O3 adsorbed on dried amorphous SiO2, with strained, exposed Si and 1.4 free OH per nm² (coverage 0.69 per nm², intact) was studied in ωB97M-V//r2SCAN+rVV10 (remark: the same calculation in r2SCAN+rVV10 missed its lab check; one small patch, and a learned potential made the glass; the surface is metastable, as it has a lower form), where its adsorption energy (negative if bound) equals 0.12 eV. SiH4 adsorbed on Si(100)-(2×1), with one OH and one H on each dimer, and every OH on the same side of the row (coverage 0.85 per nm², intact) was studied in HSE06-D3//r2SCAN+rVV10 (remark: not checked against measurements), where its adsorption energy (negative if bound) equals -0.33 eV. Within ωB97M-V//r2SCAN+rVV10, 1,2,4-triazole adsorbed on hydroxylated α-Al2O3(0001), with 15.3 bridging OH per nm² (undissociated, 0.73 molecules/nm²) (remark: not checked against measurements) is found to have an adsorption energy (negative if bound) of -0.82 eV.